{"formula": "Au2Ga3Mg3Pd", "sg": "P-62m", "xc": "DFT (r2SCAN)", "formation energy from the elements [eV/atom]": -0.52}
{"formula": "Au3Ca2GeZn4", "sg": "P-4m2", "xc": "DFT (r2SCAN)", "occupation n_4p per Ge atom": 3.7, "centre of gravity of the occupied Ge 4p states with respect to the Fermi energy [eV]": -3.15}
{"formula": "AlH6NaRb2", "sg": "Fm-3m", "xc": "DFT (r2SCAN)", "highest zero-field quadrupole resonance frequency of the H nuclei [MHz]": 0.030}
{"formula": "Cl7MoTl3", "sg": "Cm", "xc": "hybrid DFT (HSE06)", "maximum absolute local magnetic moment on Mo (atomic-sphere integration) [Bohr magnetons]": 1.39}
{"formula": "LaPdRh", "sg": "Imma", "xc": "DFT (r2SCAN)", "formation energy from the elements [eV/atom]": -0.76}
{"formula": "Ag4Y2Zn3", "sg": "Fmmm", "xc": "DFT (r2SCAN)", "volume-normalized absorption cross section of a small nanosphere in water (400–700 nm) [μm²/μm³]": 23, "volume-normalized absorption cross section of a small nanosphere in water (700–1350 nm) [μm²/μm³]": 5.0}
{"formula": "AsSnY2", "sg": "R-3m", "xc": "r²SCAN+rVV10", "unscreened Drude plasma frequency ħω_p [eV]": 3.76, "lowest unscreened intraband plasma energy over electric-field directions [eV]": 1.95, "lowest plasmon excitation energy [eV]": 15.26, "interband absorption onset energy [eV]": 0.33, "opaque-surface solar absorptance α_sol [%]": 51, "visible light transmittance of a 10 nm film [%]": 37}
{"formula": "O3SSr", "sg": "Pnma", "xc": "DFT (r2SCAN)", "EFG V_zz (Sr) [×10²¹ V/m²]": -3.39, "electric field gradient asymmetry η at the strontium nucleus": 0.14, "Sr NQCC (absolute value) [MHz]": 25.0, "highest zero-field quadrupole resonance frequency of the Sr nuclei [MHz]": 4.16, "EFG V_zz (S) [×10²¹ V/m²]": -20.4, "electric field gradient asymmetry η at the sulfur nucleus": 0.01}